formula, case, functional, remark, result
one S atom on free-standing pristine monolayer 1H-WSe2, at the transition state for passing through, r2SCAN+rVV10, bonds of the sheet break open; the guest pulls one of the sheet's atoms from its place, out-of-plane distance from the sheet's midplane 0.01 Å; AIM atomic charge q(S) -0.69 e; local moment of S in the PAW sphere 0.00 μB; shortest guest–sheet S–W distance 2.26 Å; shortest guest–sheet S–Se distance 2.38 Å; maximum displacement d_max of any atom in the sheet 0.81 Å
"one Si atom + pristine 1L-WS₂ (1H phase, no substrate)", at a site where it displaces an atom of the sheet, r2SCAN+rVV10, bonds of the sheet break open, out-of-plane distance from the sheet's midplane 1.77 Å; in-plane offset d_∥ relative to the defect center 1.83 Å; shortest guest–sheet Si–S distance 1.97 Å; shortest guest–sheet Si–W distance 2.56 Å